First-principles data

## gas-phase ion-pair formation e⁻ + Co(MeCp)(chd) → Co(MeCp)⁻ + chd⁺ + e⁻, chd: 1,3-cyclohexadiene
PBE0-D3(BJ)//ωB97X-D3(BJ) results
remark: not checked against measurements; the double hybrid and the other functionals disagree
0 K thermochemical limit for the reaction: 9.52 eV

## gas-phase DEA reaction NbCl5(C2H4) + e⁻ → NbCl4(C2H4)⁻ + Cl
r2SCAN-D4//ωB97X-D3(BJ) results
remark: not checked against measurements
0 K thermochemical limit for the reaction: 0.06 eV

## the gas-phase ion-pair formation e⁻ + Hdmap → CH3CH(CH2)OH⁻ + NMe2⁺ (rearranged) + e⁻, parent molecule: 1-dimethylamino-2-propanol
CCSD(T)//ωB97X-D3(BJ) results
remark: not checked against measurements
0 K thermochemical limit for the reaction: 8.57 eV

## gas-phase dissociative electron attachment e⁻ + IrCp(vtms) → IrCp⁻ + SiMe3(vinyl), vtms: vinyltrimethylsilane
PBE0-D3(BJ)//ωB97X-D3(BJ) results
remark: not checked against measurements
0 K thermochemical limit for the reaction: 2.44 eV